DFT results

HSE06 gives the vacancy–Mn complex (V_Ga–Mn_Ga) in wurtzite gallium nitride [P6₃mc, #186] (charge 0, spin 5/2, about Cs symmetry, nucleus: Mn with 4 N at 1.72 to 1.98 Å, part of the defect and with the most spin) (remark: transition-metal guests' couplings missed their lab check; may be spin-contaminated; the orbital term is left out, and may be large) an isotropic ⁵⁵Mn hyperfine coupling a of -61.2 MHz and an axial ⁵⁵Mn hyperfine coupling b (A∥ = a + 2b) of -31.6 MHz.
HSE06 gives Mn on Hf's site in HfZrO4 [Pc] (polar orthorhombic phase, Hf and Zr in alternate (001) planes, charge +1, spin 2, about C1 symmetry, nucleus: Mn with 6 O at 1.87 to 1.99 Å, part of the defect and with the most spin) (remark: transition-metal guests' couplings missed their lab check; a state with opposed spins is lower; the ground state is unsure; the orbital term is left out, and may be large) an isotropic ⁵⁵Mn hyperfine coupling a of -99.7 MHz and an axial ⁵⁵Mn hyperfine coupling b (A∥ = a + 2b) of -6.09 MHz.
HSE06 predicts that Mn on Si's site in Si2N2O [Cmc21] (charge +1, spin 1, about C1 symmetry, nucleus: Mn with 1 O at 1.68 Å and 3 N at 1.75 to 1.76 Å, part of the defect and with the most spin) (remark: transition-metal guests' couplings missed their lab check; the orbital term is left out, and may be large) has an isotropic ⁵⁵Mn hyperfine coupling a of -86.6 MHz and an axial ⁵⁵Mn hyperfine coupling b (A∥ = a + 2b) of -27.3 MHz.